First-principles data

MoWO2S2 (P-6m2), substitutional Sb on the Mo site (Sb_Mo), biaxially strained by -1% in the ordered crystal's own (0001) plane, 1 out of 4
functional: LDA
remark: doubtful: it includes the strain energy of another functional's geometry
substitutional energy: 4.8 eV

tantalum(IV) carbide (TaC) (P63mc)
functional: PBEsol
remark: doubtful
DOS near EF (about ±0.2 eV): 0.355 states/eV per atom

Fe2BiLaO6 (R3), substitutional Ti on the Fe site (Ti_Fe) (site 2 of 2), doped with 25% titanium
functional: vdW-DF-cx
DOS near EF (about ±0.4 eV): 0.347 states/eV per atom
spin polarization near EF: -95.75 %
total spin moment ms of the cell: 10 μB
largest atomic spin magnetic moment: 3.623 μB

TiLa2MgO6 (P21/c), (010) face, t_film = 11.3 Å
functional: LDA
E_vac − E_VBM: 6.0 eV